First-principles data

According to r²SCAN, K3NaH4 [Pm-3m] has a ΔH_f of -0.3 eV per atom. At the r²SCAN level, Zn2SiS4 [I-4] shows a ΔH_f of -0.9 eV per atom. At the r²SCAN+U (on a learned potential's structures, which DFT didn't relax again where its forces were small, with any size correction from that potential's own relaxations) level, pseudobrookite Fe2TiO5 shows an interstitial H migration barrier along the lowest-energy path of 0.513 eV. According to r²SCAN+rVV10, the (131) facet of La2YO3 [C2/m] has a work function Φ of 2.8 eV. At the G0W0 with spin-orbit coupling level, Mg3ZnTe4 [P-43m] shows a calculated bandgap of 3.2 eV. According to r²SCAN, HfVAs [I4/mmm] has an average surface energy of the equilibrium crystal shape of 1.678 J/m², an equilibrium crystal shape (ECS) flatness of 1, an elongation of the Wulff shape of 1.11, an ECS sphericity of 0.93 and a formation energy of a 5 nm nanoparticle of -0.651 eV per atom. According to RPBE, the (100) facet of Ag2HgGeTe2Se2 [C2] (remark: relaxed again to a volume 12% larger than its try's) has a DFT-RPBE adsorption energy E_ads of H of 0.69 eV. According to r²SCAN+rVV10, In6WO12 [R-3] has a crystallographic density D_x of 7.62 g/cm3, an energy relative to competing phases of 3 meV per atom and a crystal binding energy relative to isolated atoms of 5.08 eV per atom. According to r²SCAN, SrIrAl4Si2 [P4/mmm] has a ΔH_f of -0.6 eV per atom. At the r²SCAN level, the (111) surface of Zr4Co7Ge6 [Im-3m] (remark: on the Co side of (111), next to Co and Zr) shows a r2SCAN energy of H2 fragments coadsorbed on neighboring sites of -0.66 eV. According to r²SCAN+rVV10, Mg2GaCr3S8 [R-3m] has an elongation of the Wulff shape of 1.06, an equilibrium crystal shape (ECS) flatness of 1, an average surface energy of the equilibrium crystal shape of 0.96 J/m², a formation energy of a 5 nm nanoparticle of -1.043 eV per atom and an ECS sphericity of 0.94. At the r²SCAN level, the (30-1) facet of Y12Bi3PO28 [C2/m] shows an IP of 5.5 eV. According to r²SCAN+rVV10, As4Te3Se3 [Cm] has an atomic volume of 26 Å3/atom. According to r²SCAN, In31RuO32 [I4mm] has a crystallographic density D_x of 5.99 g/cm3, an energy relative to competing phases of 69 meV per atom and a crystal binding energy relative to isolated atoms of 4.17 eV per atom. According to r²SCAN, La5Ga [C2/m] (remark: the magnetic order is undecided) has a magnetization M of 0.0 Bohr magnetons per atom. According to r²SCAN+rVV10, the (102) facet of MgHgCd2Se4 [I-42m] has a surface energy γ of 0.5 J/m². According to r²SCAN, the (110) facet of Pb2MgO5 [Cmcm] has a surface energy γ of 0.7 J/m². According to r²SCAN, Ni2PdSi4 [R-3m] has an atomic volume of 14 Å3/atom. According to HSEsol, NbWO5 [P-1] has a ΔH_f of -2.4 eV per atom. At the r²SCAN level, GeNb2O6 [C2/c] shows a crystallographic density D_x of 5.16 g/cm3, an energy relative to competing phases of 22 meV per atom and a crystal binding energy relative to isolated atoms of 6.26 eV per atom. According to HSE06, a neutral O vacancy (V_{O}) in La4Ti3O12 [R-3] (O-rich) has a defect formation energy of 5.8 eV. At the r²SCAN+U level, Cs2Mn3S4 [Ibam] shows a shear elastic modulus of 16 GPa and an elastic modulus of 41 GPa. At the r²SCAN level, Ca2ZrTiSi2O10 [P-1] shows a self-trapped electron level depth of 1.90 eV, a self-trapping energy E_ST for electrons of 0.89 eV and an E_ST (electron localised on a metal or metalloid) of 0.89 eV. According to r²SCAN, Mn6Co5Ga [Cm] has a bulk modulus K of 162 GPa. According to HSE06, Y4Zr3O12 [P-1] has a calculated bandgap of 5.8 eV. At the r²SCAN, against HSE06's band edges level, Fe in an interstitial position (Fe_{i}) in Ag2BeSiS4 [I-4] shows an E_C − E_D of 1.44 eV, an acceptor transition level relative to the valence band maximum of 3.11 eV and an ionisation energy of the defect's deepest level with respect to the closer band edge of 1.44 eV. According to evGW0 from r²SCAN, Sr3(BO3)As [P63/mmc] has a minimum direct band gap (evGW0) of 3.77 eV. At the r²SCAN+rVV10 level, Ca9Sn3O2 [P4/mmm] shows a ΔH_f of -1.5 eV per atom. According to r²SCAN, the (0001) facet of MgNi2-type TaCo2 has a F adsorption energy (r2SCAN) of -2.075 eV. According to r²SCANh, Cu6GaO8 [Fm-3m] has a ΔH_f of -0.9 eV per atom. At the r²SCAN level, V4Pt2CN [P-3m1] shows a shear elastic modulus of 123 GPa and an elastic modulus of 318 GPa. According to r²SCAN, C1b MnNiSb has a shear elastic modulus of 57 GPa and an elastic modulus of 145 GPa.